DFT results

Crystal, Space group, Theory, Debye temperature from elastic constants [K]
Cd5 Hg1 S4 Te2, R3, HISS, 196.2